First-principles data

amorphous InZnO_x (In/Zn = 1/1), In atom (bonded to 6 O at 2.12 to 2.27 Å), sample 6, generated by quenching, no defect introduced by r2SCAN (remark: such values missed their lab check, which had only other elements; a learned potential made the glass) => ¹¹⁵In quadrupole coupling C_Q (eQV_zz/h) 97 MHz, ηQ 0.79
InGaZnO4 (amorphous, surface OH: 6.9 nm⁻²), loss peak (mostly the N-H stretch of hydrogen-bonded NH bonded to C and Si) in the infrared difference spectrum (after less before, reacting groups only, field normal to the surface, 20 cm-1 line width) of the step O-H* + O-SiH2(NHtBu)* → (O)2SiH2* + tBuNH2 (earlier: SiH2(NHtBu)2 binds at O-H and loses NHtBu as tBuNH2), A_cell = 1.2 nm² by r2SCAN+rVV10 (remark: such values missed their lab check in r2SCAN+rVV10; one small patch, and a learned potential made the glass; the product may have lower forms) => wave number (harmonic) 3323 1/cm
gas-phase ion-pair formation e⁻ + SnCl3(hfac) → SnCl3⁺ + hfac⁻ + e⁻, hfac: hexafluoroacetylacetonato by ωB97M-V//ωB97X-D3(BJ) (remark: not checked against measurements) => thermochemical onset at 0 K 7.70 eV
W(110)-(2×1)-O (θ = 1/2, 3-fold hollow sites), Mo atom (in ClMoO2; bonded to 2 O and Cl, and to O and W of the surface) of the adsorbed product of the step MoO2Cl2 → MoO2Cl* + Cl*, surface coverage 0.88 nm⁻² by r2SCAN on r2SCAN+rVV10 geometries (remark: the product may have lower forms) => ground-state q_Bader(Mo) 1.91 e, Bader charge on core-ionised Mo, counting the hole's positive charge 1.48 e, adsorbate Bader electron gain in the core-hole state (overstates charge transfer) 1.19
hexagonal BN, boron-site aluminum next to boron-site silicon, at the experimental lattice parameters, charge state +1 by r2SCAN (remark: such values missed their lab check, which had only other elements) => B 1s EB(defective) − EB(pristine) in the initial-state picture for an atom 2.3 Å from the defect centre 0.54 eV, boron 1s initial-state core-level shift (CLS) in binding energy with respect to the pristine crystal, for the one atom with the lower value among 2 inequivalent types 3.2 Å from the center of the defect 1.38 eV, initial-state chemical shift of the boron 1s binding energy, referenced to the perfect lattice, for the atom with the higher value of 2 distinct kinds lying 3.2 Å from the centre of the defect 1.59 eV, initial-state chemical shift of the boron 1s binding energy, referenced to the perfect host, for the atom with the 3rd highest value among 3 distinct kinds located 3.4 Å from the centre of the defect 0.26 eV, initial-state B 1s core-level binding energy shift relative to the pristine crystal for an atom 3.4 Å from the defect center (2nd highest value among 3 inequivalent site types at that distance) 0.36 eV, initial-state B 1s core-level binding energy shift relative to pristine bulk, averaged over 2 atoms at 3.4 Å from the defect center (highest value among 3 inequivalent site types at that distance) 0.84 eV
cubic Y2O3 [Ia-3], yttrium-site hafnium next to yttrium-site zirconium, charge +1, spin 1/2, on the Y site with 6 O at a mean 2.28 Å and the Y site with 6 O at a mean 2.28 Å, about C1 symmetry, nucleus: Y with 6 O at 2.23 to 2.44 Å, 3.82 Å from the atom with the most spin by r2SCAN on HSE06 geometries (remark: hardly checked against measurements for such a metal; the isotropic part lacks core polarization) => isotropic HFCC of ⁸⁹Y -18.6 MHz, axial component b of the ⁸⁹Y hyperfine tensor (where A∥ = a + 2b) -2.88 MHz
HfC [Fm-3m], vacancy-assisted aluminum migration, Hf-site species + V_Hf pair, chemical-potential range cut off by elemental precipitation or spontaneous vacancies, stability against other compounds not imposed by r2SCAN (remark: this method missed its lab check; a lower path may be missing; diffusion in real samples may be far faster) => Hf-rich activation energy for diffusion via equilibrium vacancies 12.02 eV, C-rich activation energy for diffusion via equilibrium vacancies 10.58 eV
amorphous-phase In2O3, O atom (neighbours In at 2.06 Å (which has 5 O), In at 2.12 Å (6 O), In at 2.15 Å (6 O); 3.86 Å from the defect) at an O vacancy (charge +2; the missing O was bonded to 4 In; nearest metals In at 2.1 Å, In at 2.1 Å, In at 2.6 Å, In at 3.0 Å and In at 3.5 Å), spectral broadening 1 eV, measured ZnO peak used as the energy calibration standard by r2SCAN with half a core hole (remark: not checked against measurements; a learned potential made the glass) => oxygen K-edge photoabsorption cross section at peak 1 of 4 1.07 Mb, O K-edge absorption cross section at the 2nd of 4 peaks 0.79 Mb, absolute height of the 3rd of 4 oxygen K-edge absorption peaks 0.95 Mb, σ_peak (O K-edge, peak 4 of 4) 0.46 Mb